Simulation summary

Ti₂Si₃C₅ [R3m] / MACE-MPA-0 (machine-learned potential) / lowest optical phonon at the zone centre (negative if imaginary): 84.98 cm⁻¹
Na₂CoGaO₄ [C2/m] / HSE03 / theoretical band gap: 4.0 eV